Q: What does r²SCAN give for B2CV6 (R-3, No. 148)?
A: The V/N is 11.2 A^3/atom.

Q: What does GGA-PBEsol give for CuMgSrF8 (Cm, No. 8) (remark: doubtful: the cell and its end members may not have kept one structure)?
A: The mixing energy relative to Mg2CuF8 and Sr2CuF8 in the C2/m structure is 25.66 meV per atom.

Q: What does vdW-DF2 give for NbS2 (R3m)?
A: The ΔH_f is -1.22 eV per atom.
In experiments on NbS2 (phase not stated), the formation enthalpy is -356 kJ/mol (298.15 K).

Q: What does r²SCAN give for Ga substituting for Mo in A15 Mo3Si (Pm-3n) (1 in 24)?
A: The a-axis length is 4.887 Å, the ⟨d_NN⟩ (dopant site, 14-fold coordination) is 2.841 Å and the atomic volume change ΔΩ/Ω_0 is 0.110 %.

Q: What does HSE give for FrKScAgCl6 (F-43m) (remark: doubtful: the cell and its end members may not have kept one structure)?
A: The mixing energy relative to Fr2ScAgCl6 and K2ScAgCl6 in the Fm-3m structure is 2.598 meV per atom.

Task: estimate the r²SCAN result for BiSn4Ga2As (I-4, No. 82).
Answer: B_0 46 GPa

Task: estimate the HISS result for the (010) surface of Cd4HgS4Se (Cm) (6.2 Å film).
Answer: ionization potential (IP) 6.61 eV

Task: estimate the r²SCAN result for L21 AlCo2Ti.
Answer: a-axis length 5.799 Å, crystallographic density D_x 6.563 g/cm³, average nearest-neighbor distance ⟨d_NN⟩ 2.511 Å and smallest interatomic separation 2.511 Å
Experimentally, AlCo2Ti (Fm-3m) has a = 5.848 Å (L2_1).

Q: What does PET-OMAD-S (machine-learned potential) give for Au3Pd2La2 (C2/m, No. 12)?
A: The wavenumber of the lowest-lying optical phonon at the Brillouin zone centre (negative if imaginary) is 39.51 cm^-1.

Q: What does rev-vdW-DF2 give for Mo2Pb3CaO10 (Pmm2, No. 25)?
A: The ΔH_f is -1.94 eV per atom.

Q: What does r2SCAN+D3(BJ) give for a neutral Zr-on-Hf antisite defect (ZrHf) (next to 6 Se) in Zr2Hf2S3Se5 (P1, No. 1) (cell size N_atoms = 24)?
A: The average displacement of first-nearest-neighbor atoms away from the defect site is 0.018 Å and the largest host-atom relaxation distance is 0.019 Å.

Task: estimate the r²SCAN result for ZnSc4N3 (P6_3/mmc, No. 194).
Answer: density of states within about 0.4 eV of the Fermi energy 0.363 states/eV per atom